According to PBE0-D3(BJ)//ωB97X-D3(BJ), the gas-phase abstraction Co(Me-amd)2 + CH3 → Co(CH3NC(CH3)NCH2)(Me-amd) + CH4 (Me-amd: N,N'-dimethylacetamidinate) (remark: the same calculation in ωB97M-V missed its lab check on activation energies) has an activation enthalpy at 298 K (from separated reactants, triplet path) of 45.3 kJ/mol.
At the r2SCAN-D4//ωB97X-D3(BJ) level, the gas-phase protolysis TiCpCl3 + HBr → TiCpBrCl2 + HCl (remark: the same calculation in ωB97M-V missed its lab check on activation energies) shows an activation enthalpy at 298 K (from separated reactants, singlet path) of 40.9 kJ/mol.
According to r2SCAN-D4//ωB97X-D3(BJ), the gas-phase protolysis SiCl(CH3)3 + HI → SiClI(CH3)2 + CH4 (remark: the same calculation in ωB97M-V missed its lab check on activation energies) has an activation enthalpy at 298 K (from separated reactants, singlet path) of 131.2 kJ/mol.
According to CCSD(T)//ωB97X-D3(BJ), the homogeneous gas reaction MoOCl₄ + H₂S → Mo(OH)(SH)Cl₄ (addition route) (remark: not checked against measurements; its basis overbinds saddles with such heavy atoms, so the barrier is probably too low) has an activation enthalpy at 298 K (from separated reactants, singlet path) of 131.6 kJ/mol.
At the PBE0-D3(BJ)//ωB97X-D3(BJ) level, the gas-phase insertion Si(CH3)3(N(CH3)2) + SiHCl → CH3N(CH3)Si(CH3)2SiHClCH3 (remark: the same calculation in ωB97M-V missed its lab check on activation energies) shows an activation enthalpy at 298 K (from separated reactants, singlet path) of 26.0 kJ/mol.
According to PW6B95-D3(BJ)//ωB97X-D3(BJ), the gas-phase ligand exchange NiCl2 + GeH4 → NiHCl + GeH3Cl (remark: not checked against measurements; the saddle lies below the separated products) has an activation enthalpy at 298 K (from separated reactants, triplet path) of 61.8 kJ/mol.
According to r2SCAN-D4//ωB97M-V, the gas-phase reaction Bi(iPr)3 → BiH(iPr)2 + propene (remark: not checked against measurements) has an activation enthalpy at 298 K (one step) of 195.0 kJ/mol.
At the PBE0-D3(BJ)//ωB97X-D3(BJ) level, the gas-phase abstraction Rh(EtCp)(chd) + Br → Rh(cyclo[CH2CHCHCHCHCH])(EtCp) + HBr (chd: 1,3-cyclohexadiene) (remark: the same calculation in ωB97M-V missed its lab check on activation energies; the saddle lies below the separated products) shows an activation enthalpy at 298 K (from separated reactants, doublet path) of -43.8 kJ/mol.
According to PBE0-D3(BJ)//ωB97X-D3(BJ), the gas-phase reaction MoO₂(OH)Br + H₂O → MoO₂(OH)₂ + HBr (remark: the same calculation in ωB97M-V missed its lab check on activation energies) has an activation enthalpy at 298 K (from separated reactants, singlet path) of 40.7 kJ/mol.
According to PW6B95-D3(BJ)//ωB97X-D3(BJ), the gas-phase protolysis MoO2(acac)2 + HN(CH3)2 → MoO2(N(CH3)2)(acac) + Hacac (Hacac: acetylacetone (enol), acac: acetylacetonate) (remark: the same calculation in ωB97M-V missed its lab check on activation energies; the saddle lies below the separated products) has an activation enthalpy at 298 K (from separated reactants, singlet path) of 11.5 kJ/mol.
According to PBE0-D3(BJ)//ωB97X-D3(BJ), RuOF₄ + BCl₃ → RuOClF₃ + BCl₂F (gas-phase ligand exchange) (remark: not checked against measurements; part of the path wasn't followed, so the barrier may be higher) has an activation enthalpy at 298 K (from separated reactants, singlet path) of 26.1 kJ/mol.
At the PBE0-D3(BJ)//ωB97X-D3(BJ) level, the gas-phase oxidative addition Ir(EtCp)(CO) + SiH2Cl2 → Ir(SiH2Cl)(EtCp)Cl(CO) (remark: the same calculation in ωB97M-V missed its lab check on activation energies; a lower saddle may exist; strong spin-orbit coupling is left out) shows an activation enthalpy at 298 K (from separated reactants, triplet path) of 3.8 kJ/mol.
According to CCSD(T)//ωB97X-D3(BJ), the gas-phase protolysis Sn(CH3)2I2 + HI → Sn(CH3)I3 + CH4 (remark: the same calculation in ωB97M-V missed its lab check on activation energies; its basis overbinds saddles with such heavy atoms, so the barrier is probably too low) has an activation enthalpy at 298 K (from separated reactants, singlet path) of 115.4 kJ/mol.
At the r2SCAN-D4//ωB97X-D3(BJ) level, the gas-phase reaction SiBr₄ + CH₃SH → SiBr₃SCH₃ + HBr (remark: the same calculation in ωB97M-V missed its lab check on activation energies; part of the path wasn't followed, so the barrier may be higher) shows an activation enthalpy at 298 K (from separated reactants, singlet path) of 92.1 kJ/mol.
According to CCSD(T)//ωB97X-D3(BJ), the gas-phase reaction WO(OH)F₃ + H₂O → WO(OH)₂F₂ + HF (remark: the same calculation in ωB97M-V missed its lab check on activation energies; the saddle lies below the separated products; its basis overbinds saddles with such heavy atoms, so the barrier is probably too low) has an activation enthalpy at 298 K (from separated reactants, singlet path) of -0.8 kJ/mol.
At the ωB97M-V//ωB97X-D3(BJ) level, the gas-phase abstraction Rh(EtCp)(CO)2 + H → Rh(cyclo[C(CHCH3)CHCHCHCH])(CO)2 + H2 (remark: this method missed its lab check on activation energies) shows an activation enthalpy at 298 K (from separated reactants, doublet path) of 22.4 kJ/mol.
According to PW6B95-D3(BJ)//ωB97X-D3(BJ), the gas-phase oxidative-addition pathway from CuI + H₂O to CuH(OH)I (remark: the same calculation in ωB97M-V missed its lab check on activation energies; part of the path wasn't followed, so the barrier may be higher) has an activation enthalpy at 298 K (from separated reactants, triplet path) of 284.5 kJ/mol.
According to PBE0-D3(BJ)//ωB97X-D3(BJ), the vapor-phase conversion of In(CH₃)₃ to In(CH₃CH(CH₃)O)(CH₃)₂ by protonolysis with CH₃CH(CH₃)OH (byproduct CH₄) (remark: the same calculation in ωB97M-V missed its lab check on activation energies) has an activation enthalpy at 298 K (from separated reactants, singlet path) of 23.3 kJ/mol.
At the PBE0-D3(BJ)//ωB97X-D3(BJ) level, the gas-phase reaction Hf(N(CH₃)₂)4 + N₂H₄ → Hf(N(CH₃)₂)3(NH₂NH) + HN(CH₃)₂ (remark: the same calculation in ωB97M-V missed its lab check on activation energies) shows an activation enthalpy at 298 K (from separated reactants, singlet path) of -23.6 kJ/mol.
According to PW6B95-D3(BJ)//ωB97X-D3(BJ), the gas-phase reaction of the precursor Pt(CH₃)₂(cod) with the co-reactant GeH₄, giving PtH(GeH₃)(CH₃)₂(cod) by oxidative addition (cod: 1,5-cyclooctadiene) (remark: the same calculation in ωB97M-V missed its lab check on activation energies) has an activation enthalpy at 298 K (from separated reactants, singlet path) of 62.0 kJ/mol.
At the CCSD(T)//ωB97X-D3(BJ) level, the gas-phase reaction SnCl₄ + HBr → SnBrCl₃ + HCl (remark: the same calculation in ωB97M-V missed its lab check on activation energies; its basis overbinds saddles with such heavy atoms, so the barrier is probably too low) shows an activation enthalpy at 298 K (from separated reactants, singlet path) of 73.7 kJ/mol.
At the PW6B95-D3(BJ)//ωB97X-D3(BJ) level, the gas-phase protolysis Nb(OH)F4 + H2O → Nb(OH)2F3 + HF (remark: the same calculation in ωB97M-V missed its lab check on activation energies; the saddle lies below the separated products) shows an activation enthalpy at 298 K (from separated reactants, singlet path) of 6.5 kJ/mol.
At the ωB97M-V//ωB97X-D3(BJ) level, the vapor-phase conversion of TiF₄ to Ti(CH₃C(O)O)F₃ by protonolysis with CH₃C(O)OH (byproduct HF) (remark: this method missed its lab check on activation energies; the saddle lies below the separated products) shows an activation enthalpy at 298 K (from separated reactants, singlet path) of 16.1 kJ/mol.
At the ωB97M-V//ωB97X-D3(BJ) level, the gas-phase abstraction Rh(EtCp)(CO)2 + Cl → Rh(cyclo[C(CH2CH2)CHCHCHCH])(CO)2 + HCl (remark: this method missed its lab check on activation energies; the saddle lies below the separated products) shows an activation enthalpy at 298 K (from separated reactants, doublet path) of -15.0 kJ/mol.
According to ωB97M-V//ωB97X-D3(BJ), the gas-phase reaction RuCl₄ + H₂O₂ → Ru(OOH)Cl₃ + HCl (remark: this method missed its lab check on activation energies; a ground state's spin is unsure; spin-contaminated; part of the path wasn't followed, so the barrier may be higher) has an activation enthalpy at 298 K (from separated reactants, singlet path) of 18.8 kJ/mol.
According to PW6B95-D3(BJ)//ωB97X-D3(BJ), the gas-phase reaction Pt(CH₃)₂(CO)₂ + HCOOH → Pt(HCOO)(CH₃)(CO)₂ + CH₄ (remark: the same calculation in ωB97M-V missed its lab check on activation energies) has an activation enthalpy at 298 K (from separated reactants, singlet path) of 108.9 kJ/mol.
According to ωB97M-V//ωB97X-D3(BJ), the gas-phase protolysis Ta(CH3)3Cl2 + HI → Ta(CH3)3ClI + HCl (remark: this method missed its lab check on activation energies) has an activation enthalpy at 298 K (from separated reactants, singlet path) of 63.8 kJ/mol.
At the CCSD(T)//ωB97X-D3(BJ) level, the gas-phase protolysis GeH2(NH2)2 + NH3 → GeH(NH2)3 + H2 (remark: the same calculation in ωB97M-V missed its lab check on activation energies; its basis overbinds saddles with such heavy atoms, so the barrier is probably too low) shows an activation enthalpy at 298 K (from separated reactants, singlet path) of 164.4 kJ/mol.
According to PBE0-D3(BJ)//ωB97X-D3(BJ), the gas-phase abstraction Hf(N(CH₃)₂)4 + CH₃ → Hf(CH₃NCH₂)(N(CH₃)₂)3 + CH₄ (remark: the same calculation in ωB97M-V missed its lab check on activation energies) has an activation enthalpy at 298 K (from separated reactants, doublet path) of 15.7 kJ/mol.
According to r2SCAN-D4//ωB97X-D3(BJ), the gas-phase ligand exchange Co(acac)2 + Si2H6 → CoH(acac) + CH3C(O)CHC(CH3)OSiH2SiH3 (acac: acetylacetonate) (remark: not checked against measurements; the saddle lies below the separated products) has an activation enthalpy at 298 K (from separated reactants, quartet path) of 68.3 kJ/mol.
At the CCSD(T)//ωB97X-D3(BJ) level, the gas-phase oxidative addition Ru(CH2CHCHCH2)(CO)2 + H2O → RuH(CH2CHCHCH2)(OH)(CO)2 (remark: the same calculation in ωB97M-V missed its lab check on activation energies; part of the path wasn't followed, so the barrier may be higher; its basis overbinds saddles with such heavy atoms, so the barrier is probably too low) shows an activation enthalpy at 298 K (from separated reactants, singlet path) of 92.1 kJ/mol.
According to PW6B95-D3(BJ)//ωB97X-D3(BJ), the gas-phase reaction WOFI₃ + HI → WOI₄ + HF (remark: the same calculation in ωB97M-V missed its lab check on activation energies) has an activation enthalpy at 298 K (from separated reactants, singlet path) of 39.6 kJ/mol.